Computed values

Task: estimate the r²SCAN result for trigonal MoV8Nb3 (P3m1, no. 156).
Answer: mean interband ε2 from 800 to 2500 nm 52

Q: What does r²SCAN give for FeSn2 (I4/mcm)?
A: The mean interband ε2 from 800 to 2500 nm is 45.

Q: What does r²SCAN give for orthorhombic Cu2PdZr (Pmmn, no. 59)?
A: The mean interband ε2 from 800 to 2500 nm is 29.

Q: What does r²SCAN give for rhombohedral AlRu4Zr2Sc (R-3m, no. 166)?
A: The mean interband ε2 from 800 to 2500 nm is 36.

Q: What does r²SCAN give for orthorhombic SnRh5Ti2 (Pbam, no. 55)?
A: The mean interband ε2 from 800 to 2500 nm is 31.

Q: What does r²SCAN give for orthorhombic Ir4Hf3Sc (Pmmm, no. 47)?
A: The mean interband ε2 from 800 to 2500 nm is 22.

Task: estimate the r²SCAN result for Sc6As5Te (C2/m).
Answer: mean interband ε2 from 800 to 2500 nm 4.9

Task: estimate the r²SCAN result for hexagonal RuFe3Sc2 (P63/mmc, no. 194).
Answer: mean interband ε2 from 800 to 2500 nm 47

Q: What does r²SCAN give for tetragonal InRu5Y2Si2 (P4/mbm, no. 127)?
A: The mean interband ε2 from 800 to 2500 nm is 22.

Q: What does r²SCAN give for orthorhombic Rh2NiS4 (Imma, no. 74)?
A: The mean interband ε2 from 800 to 2500 nm is 32.

Task: estimate the r²SCAN result for La3Ir3Ga2 (Cmcm).
Answer: mean interband ε2 from 800 to 2500 nm 45

Q: What does r²SCAN give for tetragonal Au5Sb3 (P4/mmm, no. 123)?
A: The mean interband ε2 from 800 to 2500 nm is 74.